Calculated properties

When tetragonal intermetallic MgLa6Al (#123) is calculated with PET-OMAD-S (machine-learned potential), the volume is 30 Å³ per atom.